Simulation summary

RPBE//r2SCAN+rVV10 predicts that the reaction Mg-O-H* + SiH3(NiPr2) → Mg-O-SiH3* + HNiPr2 (next cycle's ligand exchange; following O-H* + MgCp2 → O-Mg(C5H5)* + CpH and then O-Mg(C5H5)* + H2O → O-Mg(OH)* + CpH; the grafted Mg is bonded to two O and one OH of the surface) on α-cristobalite SiO2(101) with a single-silanol density of 4.9 nm⁻² (simulation cell of area 1.63 nm²) (remark: not checked against measurements; includes a rearrangement of the surface; the reference surface relaxed to a lower form; the starting fragment isn't quite the equation's; the surface rearranged as it relaxed) has a reactant Ead (negative for exothermic adsorption) of -0.01 eV.

PBEsol on HSE06 geometries predicts that Ti on Hf's site in HfO2 (Pca21) (charge +1, spin 1/2, about C1 symmetry, nucleus: Hf with 7 O at 2.02 to 2.22 Å, 3.16 Å from the atom with the most spin) (remark: hardly checked against measurements for such a metal; a lower, rearranged state exists; the electron may be partly the host's own; the isotropic part lacks core polarization) has a Hf-177 isotropic HFCC of -4.51 MHz and a ¹⁷⁷Hf dipolar HFC A_dip (A∥ = A_iso + 2A_dip) of 0.27 MHz.

HSE06 on r2SCAN geometries gives a Ga atom (bonded to 4 O; 3.76 Å from the defect) at an O vacancy (charge +2; the missing O was bonded to 4 Zn; nearest metals Zn at 1.9 Å, Zn at 2.0 Å, Zn at 2.2 Å, Zn at 2.5 Å and Zn at 3.4 Å) in amorphous oxide with a metal composition of In:Ga:Zn = 1:1:4 (remark: such values missed their lab check; a learned potential made the glass; includes a lasting rearrangement of the glass) a ⁷¹Ga quadrupolar coupling constant C_Q of -11.4 MHz.

LAK on r2SCAN geometries predicts that a Ga atom (bonded to 4 O; 2.85 Å from the defect) at interstitial H (charge -1; as H on metal; nearest metals Ga at 1.5 Å, Ga at 2.5 Å, Ga at 2.8 Å, Ga at 2.9 Å and Ga at 2.9 Å) in amorphous ternary oxide containing gallium and zinc in a mole ratio of 5 to 1 (remark: such values missed their lab check; a learned potential made the glass; usually not the lowest form at this charge; includes a lasting rearrangement of the glass) has a ⁷¹Ga quadrupolar coupling constant C_Q of -21.8 MHz.

r2SCAN-D4//ωB97X-D3(BJ) predicts that the reactant complex of the gas-phase oxidative addition Ir(MeCp) + HBr → IrH(MeCp)Br (triplet) (remark: not checked against measurements; strong spin-orbit coupling is left out) has a H − H(separated reactants) at 298 K of -98.2 kJ/mol.

r2SCAN+rVV10 predicts that the ligand transfer F* + Hhfac → hfac* + HF, which hands hfac to a top Hf atom (originally bonded to 6 F) on HfF4(-111) facet (cell area 1.78 nm²) (remark: this method missed its lab check on barriers; a more strongly bound state lies off this path) has an overall barrier including desorption (largest rise from any state to a later one) of 0.74 eV.

rev-vdW-DF2 predicts that surface reaction between adsorbed Rh(acac)2 and O yielding Rh(acac)* and CH3C(O)2CHC(CH3)O* at Rh(100) (acac: acetylacetonate) (remark: this method puts whole depositions too far uphill) has a surface reaction energy ΔE, each adsorbate in its own cell of 0.39 eV.

HSE predicts that the (V_{Ga}–Mn_{Ga}) defect complex in GaN (gallium nitride) (charge 0, spin 5/2, about Cs symmetry, nucleus: Ga with 4 N at 1.92 to 1.95 Å, 5.54 Å from the atom with the most spin, mean of 2 alike) (remark: may be spin-contaminated; the isotropic part lacks core polarization) has a gallium-69 hyperfine parameter along the principal axis of weakest coupling of -20.1 MHz, a middle principal value of A(⁶⁹Ga) by magnitude of -20.3 MHz and a ⁶⁹Ga principal hyperfine coupling constant (largest in magnitude) of -20.7 MHz.

B3LYP-D4/C-PCM gives the second intermediate in the aqueous cleavage of the B-O bond of B(OH)2-OSi(OH)3 (a cluster model of borosilicate glass) by HF (no further explicit waters, etchant at 1 mol/L, associative path; at this point: adduct) a B(central)–O(leaving) bond length of 1.430 angstrom, an interatomic distance between B and F in the new bond of 1.407 angstrom and an angle between the newly formed bond and the leaving-group bond of 113 °.

transition-state theory on PBEsol predicts that a single gold adatom at the B-type step edge, with its triangular microfacet, on zirconium (0001) (remark: the same calculation in r2SCAN+rVV10 missed its lab check on barriers; the prefactor is assumed, and may be tenfold off) has a rate constant k(25 °C) per path for descent of the step by the exchange mechanism of 3.7e+06 s⁻¹, a rate constant k(100 °C) per path for descent of the step by the exchange mechanism of 4.8e+07 s⁻¹, a rate constant k(250 °C) per path for descent of the step by the exchange mechanism of 9e+08 s⁻¹ and a rate constant k(400 °C) per path for descent of the step by the exchange mechanism of 4.6e+09 s⁻¹.

ωB97M-V with measured sublimation enthalpies and rev-vdW-DF2's formation energy of the solid predicts that the reaction RhF6(g) + 2 Al(CH3)2Cl(g) + 3 H2(g) → RhAl(s) + Al(CH3)Cl2(g) + 3 CH3(g) + 6 HF(g) (remark: this method missed its lab check) has a change in enthalpy on reaction, ΔH, at 298 K of -7.18 eV.

harmonic transition-state theory on RPBE//rev-vdW-DF2 predicts that the reaction SiCl4* → SiCl3* + Cl* on Si-terminated CoSi2(111) precovered with 3.4 (Cp) per nm² (A = 1.49 nm²) (remark: the barrier may be too high, as the path starts above the reactants' lowest state; the surface itself rearranges; the layer rearranges into a higher form than its reference, and a lower one may exist; the search may have missed a lower arrangement of the layer; the barrier may be too low, as DFT didn't follow the whole path; may be too fast, as any rise to the separated fragments isn't counted) has a log10 of the reactive sticking coefficient at 300 °C, neglecting site blocking by the layer of -22.9.